Computed values

Within r2SCAN, a neutral vacant phosphorus site (VP) (next to 1 Al and 3 Ga) in orthorhombic GaAlP2 in Pmn2_1, orthorhombic (under +1.5% of biaxial strain in the (001) plane, 32-atom cell) is found to have a total magnetic moment per cell of 0.996 μB and a highest spin magnetic moment among all atomic sites of 0.126 μB.